Q: What does r2SCAN meta-GGA give for Zr4Mn3Fe3Pd2 (space group P-6m2, hexagonal)?
A: The largest atomic moment is 3.39 μB, the magnetisation is 0.81 T, the size of the spin polarisation at Fermi level is 9 % and the lead of parallel spins over the best other order is 5 meV per magnetic atom.

Q: What does r2SCAN meta-GGA give for ZrTiGe (space group P4/nmm) (no spin)?
A: The formation energy is -0.81 eV/atom.

Q: What does r2SCAN meta-GGA give for ScHfTiC2 (space group P-3m1, trigonal)?
A: The bulk modulus is 142 GPa.

Task: estimate the r²SCAN+rVV10 result for Yb6Ga2As2Se5 (space group R-3m, rhombohedral).
Answer: shear modulus 44 GPa and Young's modulus 105 GPa

Task: estimate the r2SCAN meta-GGA result for the (103) face of Ni2Pt7 (space group I4/mmm, tetragonal).
Answer: work function 5.16 eV

Q: What does HSE06 hybrid DFT give for Zr2TeI2 (space group P6_3/mmc, hexagonal)?
A: The theoretical band gap is 0.00 eV.

Task: estimate the r2SCAN meta-GGA result for Pt11Ge6 (space group P-4m2, tetragonal).
Answer: density 14.63 g/cm³, energy above competing phases 37 meV/atom, cohesive energy 5.44 eV/atom and states at Fermi level 0.31 per eV per atom

Task: estimate the r2SCAN meta-GGA result for CdAl3Sb3Se (space group R3m, rhombohedral).
Answer: density 4.53 g/cm³, energy above competing phases 76 meV/atom and cohesive energy 3.08 eV/atom

Q: What does r2SCAN meta-GGA give for LaGd (space group P6_3/mmc, hexagonal)?
A: The bulk modulus is 28 GPa.

Task: estimate the HSE06 hybrid DFT result for BaMg3GeN4 (space group I4/m, tetragonal).
Answer: theoretical least direct gap 3.22 eV

Q: What does r2SCAN meta-GGA give for the (100) face of ordered BeSe0.375S0.625 (space group Cm, monoclinic)?
A: The surface energy is 0.55 J/m2.

Task: estimate the r²SCAN+U result for ZnNiSi2O6 (space group C2/c, monoclinic).
Answer: shear modulus 65 GPa and Young's modulus 164 GPa

Q: What does r²SCAN+rVV10 give for NaLi6Be4Mo9Si14N36 (space group Amm2, orthorhombic)?
A: The volume is 9.7 Å³/atom.

Q: What does r2SCAN meta-GGA give for Mn3N (space group P4/nmm)?
A: The formation energy is -0.37 eV/atom.
Experiment gives Mn3N (phase not stated) a formation enthalpy of -31.2 kcal/mol, or -0.338 eV/atom (298 K).

Q: What does r2SCAN meta-GGA give for a neutral Ga vacancy in MgRh2Ga (space group P6_3/mmc, hexagonal) (Ga-rich conditions)?
A: The formation energy is 2.90 eV.

Task: estimate the r²SCAN+rVV10 result for AlTi2Se4 (space group P2_1/m, monoclinic).
Answer: barrier to sliding 1.28 meV/Å² and barrier to sliding, at the harder gap if there are two 1.28 meV/Å²

Task: estimate the r2SCAN meta-GGA result for LiTmZrSe4 (space group P4_122, tetragonal).
Answer: bulk modulus 46 GPa

Task: estimate the r2SCAN meta-GGA result for Pd2PtCu4 (space group P-1, triclinic).
Answer: volume 13.0 Å³/atom

Q: What does r2SCAN meta-GGA give for LiNiAl2 (space group P4/mmm)?
A: The bulk modulus is 86 GPa.

Q: What does DD-r²SCANH with spin-orbit coupling give for Na3SbO4 (space group P2/c)?
A: The theoretical band gap is 6.01 eV.

Task: estimate the r2SCAN meta-GGA result for the (100) face of zinc tantalate (ZnTa2O6) (space group Pbcn, orthorhombic).
Answer: ionization energy 6.65 eV

Q: What does r2SCAN meta-GGA give for the (010) face of K2Hf2Se5 (space group Cmc2_1, orthorhombic) (remark: perhaps lowered by a distortion)?
A: The surface energy is 0.38 J/m2.

Task: estimate the r²SCAN+rVV10 result for Pb2WMoO8 (space group I-4, tetragonal).
Answer: volume 14.7 Å³/atom

Q: What does the study of doping limits (r²SCAN+rVV10, against HSE06's band edges) give for Sn2GeO6 (space group P4_2/mnm, tetragonal)?
A: The p-type doping limit above the valence-band top is 0.65 eV and the n-type doping limit below the conduction-band bottom is -1.98 eV.